Computed values

Formula	Space group	Case	Method	Result	expt.
SnBiSbTe4	-	two-dimensional crystal	HSE06@PBE	calculated smallest direct gap 1.048 eV	-
rhombohedral ScAlO3	R3c	+2% uniaxial strain parallel to [1-100]	DFT (r2SCAN)	calculated smallest direct gap 5.300 eV	-
InAlN2	P3m1	-	WC	calculated smallest direct gap 1.010 eV	Al0.5In0.5N (alloy, wurtzite, P63mc): optical gap 2.56 eV (film, sputtered on sapphire, degenerate n-type 10^20-10^21 cm-3, Burstein-Moss shifted)
BaAlGeH	P3m1	-	DFT (r2SCAN)	calculated smallest direct gap 1.453 eV	-
Cs2CdPbCl6	Fm-3m	-	PBEsol+D3	calculated smallest direct gap 3.175 eV	-
monoclinic MgSnZn2O4	Cm	+3% uniaxial strain parallel to [001]	DFT (LDA)	calculated smallest direct gap 1.573 eV	-
monoclinic Sr2HfSnO6	C2/m	1.5 GPa	optB88-vdW	calculated smallest direct gap 3.999 eV	-
trigonal W2SSe3	P3m1	+1.5% uniaxial strain parallel to [1-100]	rVV10	calculated smallest direct gap 1.097 eV	-
orthorhombic HfSnO4	Cmmm	under uniaxial strain of +2.4% in the [100] direction, other dimensions fixed	GW (G0W0 from PBEsol)	calculated smallest direct gap 3.691 eV	-
trigonal Al2PSb	P3m1	under uniaxial strain of -1.5% in the [11-20] direction, other dimensions fixed	GW (G0W0 from PBE)	calculated smallest direct gap 1.046 eV	-
H2Zn2SiO5	Imm2	-	HSE06@PBE	calculated smallest direct gap 5.490 eV	-
elpasolite Rb2KScF6	Fm-3m	-	HSEsol	calculated smallest direct gap 8.579 eV	-
monoclinic Pb2SeSO6	Pm	+1% (010) biaxial strain	HSE06@PBE	calculated smallest direct gap 4.122 eV	-
trigonal CdZnO2	P3m1	-	r²SCAN+rVV10	calculated smallest direct gap 0.349 eV	-
4H-SiC	-	+1% (11-20) biaxial strain	PBE0@PBE	calculated smallest direct gap 4.969 eV	unstrained SiC (cubic, F-43m): smallest direct gap 6.0 eV (300 K)
orthorhombic CaPbTi2O6	Pmm2	at the lattice parameters of SrPbTi2O6	PBE0	calculated smallest direct gap 5.051 eV	-
trigonal Mn2BiBr	P3m1	-	HSEsol	calculated smallest direct gap 0.530 eV; largest spin moment on one atom 4.463 μB	-
Mg3ZnO4	Pm-3m	-	DFT-PBEsol	calculated smallest direct gap 3.105 eV	-
Sn4Se5S3	P3m1	-	PBE0@PBE	calculated smallest direct gap 2.113 eV	-
tetragonal HfZrO4	P-4m2	under uniaxial strain of +2.4% in the [001] direction, other dimensions fixed	HSE06@PBE	calculated smallest direct gap 6.436 eV	-
orthorhombic HfSi2O6	C222	[100]–[001] shear strain: +2.4%	DFT-PBE	calculated smallest direct gap 5.326 eV	-
wurtzite CdS	P63mc	+1.5% biaxial strain in the (0001) plane	hybrid DFT (HSE06)	calculated smallest direct gap 2.087 eV	unstrained CdS (hexagonal, P63mc): band gap 2.42 eV
cubic Ca2PbZrO6	Fm-3m	-	GW (G0W0 from PBE)	calculated smallest direct gap 3.999 eV	-
monoclinic Mg3Zn5S8	Pm	-2% (100) biaxial strain	DFT (LDA)	calculated smallest direct gap 2.337 eV	-